DFT results

| Formula | Case | Functional | Remark | Segregation energy from a substitutional site in bulk TaN (negative if bound) (most stable site) [eV] |
|---|---|---|---|---|
| substitutional Si on Ta sites at the (11-21) twin boundary of WC-type TaN | Γ = 1/0.66 atoms/nm² | r2SCAN | not checked against measurements | -2.87 |